First-principles data

Within r2SCAN shifted to the HSE06 gap, barium strontium rhenium nitride (BaSrReN3) (space group P6_3/mmc) is found to have an onset of direct absorption at 1 per μm of 3.92 eV, a calculated onset above band gap of 0.34 eV, an onset of direct absorption at 10 per μm of 4.38 eV, a direct absorption at 589 nm of 0.00 per μm and an efficiency of an ideal solar cell 0.5 μm thick by direct absorption of 0.2 %.
Within r2SCAN shifted to the HSE06 gap, CuY2B4O10 (space group P2_1/c) is found to have an onset of direct absorption at 1 per μm of 3.96 eV, a calculated onset above band gap of 0.13 eV, an onset of direct absorption at 10 per μm of 5.02 eV, a direct absorption at 589 nm of 0.00 per μm and an efficiency of an ideal solar cell 0.5 μm thick by direct absorption of 0.0 %.